{"compound": "pentatitanium trisilicide (Ti₅Si₃)", "space_group": "P6₃/mcm", "system": "W replacing Si, chemical potentials bounded by the elemental phases or spontaneous vacancy formation, competing compounds not considered", "method": "r²SCAN", "remark": "not checked against measurements", "W impurity formation energy in the Ti-rich limit, referenced to bulk W [eV]": 1.33, "W impurity formation energy in the Si-rich limit, referenced to bulk W [eV]": 3.50}
{"compound": "O2 on Se's site in free-standing monolayer GaSe", "method": "HSE", "remark": "depends on the cell's size; such values missed their lab check", "(-/0) thermodynamic transition level above the valence band edge [eV]": 2.91, "(-/0) thermodynamic transition level below the conduction band edge [eV]": -0.06, "absolute (0/-1) transition level (vacuum level = 0) [eV]": -3.40}